m-hafnium oxide, ruthenium at the hafnium position, charge -3, spin 1/2, about C1 symmetry, nucleus: O with 3 Hf at 2.04 to 2.20 Å and 1 Ru at 2.06 Å, 2.06 Å from the atom with the most spin / HSE (remark: this charge is never the stable one) / smallest-magnitude principal value of the ¹⁷O hyperfine tensor 0.55 MHz / intermediate-magnitude principal value of the ¹⁷O hyperfine tensor 1.94 MHz / principal component of A(¹⁷O) with the largest absolute value 2.62 MHz / core correction A_1c to the ¹⁷O Fermi-contact hyperfine coupling -0.43 MHz
α-quartz silica, aluminum at the silicon position, charge 0, spin 1/2, about C1 symmetry, nucleus: O with 2 Si at 1.60 to 1.62 Å, 2.57 Å from the atom with the most spin / HSE (remark: HSE06, which gave the structure, may spread the hole too far) / smallest-magnitude principal value of the ¹⁷O hyperfine tensor 10.3 MHz / intermediate-magnitude principal value of the ¹⁷O hyperfine tensor 10.4 MHz / principal component of A(¹⁷O) with the largest absolute value -28.8 MHz / core correction A_1c to the ¹⁷O Fermi-contact hyperfine coupling 10.8 MHz
sapphire (alumina), arsenic at the aluminum position, charge -1, spin 1/2, about C3 symmetry, nucleus: O with 3 Al at 1.79 to 1.89 Å, 2.59 Å from the atom with the most spin, mean of 3 alike / HSE / smallest-magnitude principal value of the ¹⁷O hyperfine tensor -23.0 MHz / intermediate-magnitude principal value of the ¹⁷O hyperfine tensor -23.1 MHz / principal component of A(¹⁷O) with the largest absolute value -40.7 MHz / core correction A_1c to the ¹⁷O Fermi-contact hyperfine coupling 4.29 MHz